Calculated properties

1. hydroxylated rutile SnO₂ (110) surface with terminal and bridging OH densities of 4.7 and 4.7 nm⁻² respectively, reaction O-H* + SnH4 → O-SnH3* + H2 (first ligand exchange), surface cell area 1.29 nm²: ωB97M-V//r2SCAN+rVV10 (remark: not checked against measurements; sensitive to the slab's thickness) adsorption energy before reaction (negative if bound) -0.33 eV, reaction energy (from the separated reactants to the separated products) -0.16 eV, reaction energy (from the separated reactants to the separated products, at the best site found) -0.40 eV, reaction energy (from the separated reactants to the adsorbed products, before desorption) -0.25 eV, desorption energy of the gaseous product 0.09 eV
2. Mo(110) with a half-monolayer (2×1) array of O adatoms in 3-fold hollow positions, reaction Si2Cl6 → SiCl3* + SiCl3* (dissociative adsorption; SiCl3 = trichlorosilyl), surface cell area 1.12 nm²: r2SCAN+rVV10 (remark: not checked against measurements) adsorption energy before reaction (negative if bound) -0.77 eV, reaction energy (from the separated reactants to the product, at the best site found) -2.40 eV